At the scalar-relativistic r2SCAN level, a two-atom system of uncharged Rb and Tc in free space (lowest-energy state found, separate α and β spatial orbitals) shows an expectation value of S² at a separation of 0.3 Å of 1.00, an expectation value of S² at a separation of 0.4 Å of 2.00, an expectation value of S² at a separation of 0.45 Å of 0.00, an expectation value of S² at a separation of 0.5 Å of 0.00, an expectation value of S² at a separation of 0.6 Å of 0.00 and an expectation value of S² at a separation of 0.7 Å of 0.00.
According to HSE06 ΔSCF on r2SCAN geometries, N_{B} in c-boron nitride (charge 0, atom: N with 3 B at 1.46 Å, 2.3 Å from the defect) (remark: such values missed their lab check) has a change in nitrogen 1s binding energy from its perfect-crystal value of -2.76 eV.
At the PBEsol on r2SCAN+rVV10 geometries level, a (111) superlattice of perovskite SrTiO3 and SrZrO3 (2 and 2 cation planes in turn, stress-free, space group Pc, pseudocubic axes a ≤ b ≤ c) (remark: not checked against measurements) shows an a-axis Born effective charge averaged over the Sr atoms of 2.48 e, a mean Born effective charge Z*_bb of Sr of 2.53 e, a site-averaged BEC of Sr along c of 2.53 e, an a-axis Born effective charge averaged over the Ti atoms of 6.67 e, a mean Born effective charge Z*_bb of Ti of 6.67 e and a site-averaged BEC of Ti along c of 6.67 e.
At the CCSD(T)//ωB97X-D3(BJ) level, the gas-phase ion-pair formation e⁻ + CHFClI → CHFI⁺ + Cl⁻ + e⁻ (remark: not checked against measurements) shows a thermodynamic threshold energy at 0 K of 7.92 eV.
According to DFT (PBEsol), a perovskite SrTiO3 supercell of 4 formula units with 1 Ti replaced by Zn and another 2 by Nb (lowest-energy configuration found, zero stress, space group P1, pseudocubic axes a ≤ b ≤ c, single-domain response at 0 K and constant strain) (remark: the same calculation in r2SCAN+rVV10 missed its lab check; the cell is polar, so this may be a frozen ferroelectric's response; omits the quantum motion that keeps real SrTiO3 non-polar) has a min. principal dielectric constant (static) of 48.7, an intermediate principal static dielectric constant of 68.9 and a maximum static dielectric eigenvalue ε_max of 146.
At the ωB97M-V//ωB97X-D3(BJ) level, the reaction SnH2I(g) → SnH2(g) + I(g) (remark: not checked against measurements) shows a BDE(0 K) of 1.64 eV.
At the transition-state theory on optB88-vdW//r2SCAN+rVV10 level, the reaction Si-H* + HfCl4 → Si-Cl* + HfHCl3 on β-Si3N4(0001) with 6.0 Si-H and 6.0 NH per nm² (1.50 nm² cell, gas at 10 Pa) (remark: r2SCAN+rVV10 missed its lab check on sticking probabilities) shows an Arrhenius activation energy referenced to the adsorbed state at 250 °C of 1.65 eV, a log10[k(250 °C)/s⁻¹] for the adsorbed precursor state reacting of -4.5, a log10 of the back-reaction rate constant in s⁻¹ at 250 °C of 5.6 and a log10 of the fraction of impinging molecules that react at 250 °C of -14.8.
At the PBE0-D3(BJ) level, the gas-phase reaction [TaI5]2 → 2 TaI5 (remark: not checked against measurements) shows a heat of dissociation at 298 K of 76.1 kJ mol⁻¹ and a ΔS_rxn at 298 K and 1 bar of 205 J/(mol K).